Computed values

According to a mean-field microkinetic model on rev-vdW-DF2 (worse than guessing on published processes), thermal ALD of IrAl on Al/Ir-terminated IrAl(110) from Ir(C2H4)2Cp, then AlI3, then H2 (doses: 10 Pa for 2 s then 100 Pa for 10 s then 100 Pa for 10 s, with 5 s purges) (remark: this model missed its lab check; the model has no sink for the precursor's carbon, so any that stays limits growth; by-products leave only because the model's crowding weakens their binding; self-limited growth, with solid C favoured) has a net growth per cycle (GPC) of Al at 400 °C of 2.4 atoms/nm² and a net growth per cycle (GPC) of Ir at 400 °C of 2.4 atoms/nm².
At the a mean-field microkinetic model on rev-vdW-DF2 (worse than guessing on published processes) level, thermal ALD of RhAl on Al/Rh-terminated RhAl(110) from RhCp(CO)2, then Al(CH3)3, then H2 (doses: 10 Pa for 2 s then 100 Pa for 10 s then 100 Pa for 10 s, with 5 s purges) (remark: this model missed its lab check; the model has no sink for the precursor's carbon, so any that stays limits growth; self-limited growth, off the film's composition, with solid Al2O3 favoured) shows a net growth per cycle (GPC) of Al at 100 °C of 0.00 atoms/nm² and a net growth per cycle (GPC) of Rh at 100 °C of 1.7 atoms/nm².
According to a mean-field microkinetic model on r2SCAN+rVV10//rev-vdW-DF2 (worse than guessing on published processes), thermal ALD of CuAl2 on Al-terminated θ-CuAl2(001) from [CuI]3, then Al(CH3CH(CH2)CH3)3 (doses: 10 Pa for 2 s then 100 Pa for 10 s, with 5 s purges) (remark: this model missed its lab check; growth from the precursor alone may be false; saturation is unsure, as dense layers rebuild the surface; unlimited, CVD-like growth from an endless supply of gas, off the film's composition; the amount may depend on the film's assumed reach; the co-reactant alone keeps depositing its own metal) has a net growth per cycle (GPC) of Al at 100 °C of 580 atoms/nm², a net growth per cycle (GPC) of Cu at 100 °C of 35 atoms/nm², a net growth per cycle (GPC) of Al at 200 °C of 140000 atoms/nm² and a net growth per cycle (GPC) of Cu at 200 °C of 72 atoms/nm².
According to a mean-field microkinetic model on RPBE//rev-vdW-DF2 (worse than guessing on published processes), three-step thermal ALD of Al3Sc with ScCl3, AlCl3 and H2 pulses, in that order, on Al3Sc(111) with mixed Al–Sc termination (doses: 10 Pa for 2 s then 100 Pa for 10 s then 100 Pa for 10 s, with 5 s purges) (remark: this model missed its lab check; saturation is unsure, as dense layers rebuild the surface; etching; that may be false, as this functional puts deposition too far uphill; the amount may depend on the film's assumed reach) has a net growth per cycle (GPC) of Al at 300 °C of -11 atoms/nm², a net growth per cycle (GPC) of Sc at 300 °C of -3.8 atoms/nm², a net growth per cycle (GPC) of Al at 400 °C of -11 atoms/nm² and a net growth per cycle (GPC) of Sc at 400 °C of -3.8 atoms/nm².
According to a mean-field microkinetic model on RPBE//rev-vdW-DF2 (worse than guessing on published processes), thermal ALD of Al3Ti on Al-terminated Al3Ti(110) from TiI4, then Al(CH3)3, then H2 (doses: 10 Pa for 2 s then 100 Pa for 10 s then 100 Pa for 10 s, with 5 s purges) (remark: this model missed its lab check; saturation is unsure, as dense layers rebuild the surface; no growth of Al3Ti, with solid TiC favoured; that may be false, as this functional puts deposition too far uphill; not yet steady) has a net growth per cycle (GPC) of Al at 100 °C of -0.051 atoms/nm² and a net growth per cycle (GPC) of Ti at 100 °C of -0.017 atoms/nm².
According to a mean-field microkinetic model on r2SCAN+rVV10//rev-vdW-DF2 (worse than guessing on published processes), three-step thermal ALD of NiAl with Ni(PF3)4, Al(CH3)2Cl and H2 pulses, in that order, on NiAl(110) with mixed Al–Ni termination (doses: 10 Pa for 2 s then 100 Pa for 10 s then 100 Pa for 10 s, with 5 s purges) (remark: this model missed its lab check; saturation is unsure, as dense layers rebuild the surface; no growth of NiAl, with solid C favoured; that may be false, as this functional puts deposition too far uphill; not yet steady) has a net growth per cycle (GPC) of Al at 300 °C of 0.84 atoms/nm² and a net growth per cycle (GPC) of Ni at 300 °C of 0.00 atoms/nm².
At the a mean-field microkinetic model on RPBE//rev-vdW-DF2 (worse than guessing on published processes) level, thermal ALD of CoAl on Al/Co-terminated CoAl(110) from Co(Me-amd)2, then Al(CH3)3, then H2 (doses: 10 Pa for 2 s then 100 Pa for 10 s then 100 Pa for 10 s, with 5 s purges, Me-amd: N,N'-dimethylacetamidinate) (remark: this model missed its lab check; the model has no sink for the precursor's carbon, so any that stays limits growth; no growth of CoAl, with solid C favoured; that may be false, as this functional puts deposition too far uphill; not yet steady) shows a net growth per cycle (GPC) of Al at 200 °C of 0.0074 atoms/nm² and a net growth per cycle (GPC) of Co at 200 °C of 0.0072 atoms/nm².
At the a mean-field microkinetic model on rev-vdW-DF2 (worse than guessing on published processes) level, thermal ALD of TiAl on Al-terminated γ-TiAl(110) using TiF4 followed by Al(C2H5)3 (doses: 10 Pa for 2 s then 100 Pa for 10 s, with 5 s purges) (remark: this model missed its lab check; saturation is unsure, as dense layers rebuild the surface; growth, off the film's composition, with solid TiC favoured; the amount may depend on the film's assumed reach; the co-reactant alone keeps depositing its own metal; the outcome rests on a by-product's vapour pressure, which is very unsure) shows a net growth per cycle (GPC) of Al at 300 °C of 11 atoms/nm² and a net growth per cycle (GPC) of Ti at 300 °C of 3.8 atoms/nm².
At the a mean-field microkinetic model on r2SCAN+rVV10//rev-vdW-DF2 (worse than guessing on published processes) level, thermal ALD of RuAl on Al-terminated RuAl(100) from Ru(C6H6)(chd), then AlCl3, then H2 (doses: 10 Pa for 2 s then 100 Pa for 10 s then 100 Pa for 10 s, with 5 s purges, chd: 1,3-cyclohexadiene) (remark: this model missed its lab check; growth from the precursor alone may be false; the model has no sink for the precursor's carbon, so any that stays limits growth; no growth of RuAl; that may be false, as this functional puts deposition too far uphill) shows a net growth per cycle (GPC) of Al at 100 °C of 0.00 atoms/nm², a net growth per cycle (GPC) of Ru at 100 °C of 0.00 atoms/nm², a net growth per cycle (GPC) of Al at 200 °C of 0.00 atoms/nm², a net growth per cycle (GPC) of Ru at 200 °C of 0.00 atoms/nm², a net growth per cycle (GPC) of Al at 300 °C of 0.00 atoms/nm² and a net growth per cycle (GPC) of Ru at 300 °C of 0.00 atoms/nm².
According to a mean-field microkinetic model on optB88-vdW//rev-vdW-DF2 (worse than guessing on published processes), thermal ALD of Al3Ta on Al-terminated Al3Ta(110) from Ta(N(CH3)2)5, then AlH3(N(CH3)3) (doses: 10 Pa for 2 s then 100 Pa for 10 s, with 5 s purges) (remark: this model missed its lab check; the model has no sink for the precursor's carbon, so any that stays limits growth; saturation is unsure, as dense layers rebuild the surface; no growth of Al3Ta, with solid AlN favoured; that may be false, as this functional puts deposition too far uphill; the co-reactant alone keeps depositing its own metal; not yet steady) has a net growth per cycle (GPC) of Al at 100 °C of 0.27 atoms/nm² and a net growth per cycle (GPC) of Ta at 100 °C of 0.00 atoms/nm².